First-principles data

Crystal; Functional; Remark; Result
SiHSiH_ads on rhodium (111); rev-vdW-DF2; some starts fell apart, so it may be short-lived; "shortest bond from adsorbate Si to surface Rh 2.21 Å; Si-H bond length within the adsorbate 1.50 Å; Si-Si bond length within the adsorbate 2.46 Å"
CH(SiH3)CHCHCHCH ring adsorbed on the Si-terminated (011) face of RhSi in the MnP structure (cell setting b < a < c); rev-vdW-DF2; "a pose with a barely broken bond is lower; some starts fell apart, so it may be short-lived"; "shortest bond from adsorbate Si to surface Rh 2.48 Å; shortest bond from adsorbate H to surface Rh 1.77 Å; shortest bond from adsorbate C to surface Si 1.93 Å; shortest bond from adsorbate C to surface Rh 2.37 Å; longest Si-H bond length within the adsorbate 1.89 Å; Si-C bond length within the adsorbate 1.89 Å"